{"compound": "CaSnSiO5", "space_group": "#15", "method": "r²SCAN", "rate of change of the top mode's frequency with pressure [cm-1/GPa]": 5.8, "mode Grüneisen parameter of the highest-frequency phonon": 0.72, "minimum mode Grüneisen parameter γ_min (ω ≥ 50 cm-1)": -0.7, "incompressibility [GPa]": 120}